First-principles data

According to r2SCAN+rVV10, FeNb<sub>6</sub>As<sub>2</sub> (space group P-62m, #189) has a density of states within about 0.2 eV of the Fermi energy of 0.687 states/eV per atom.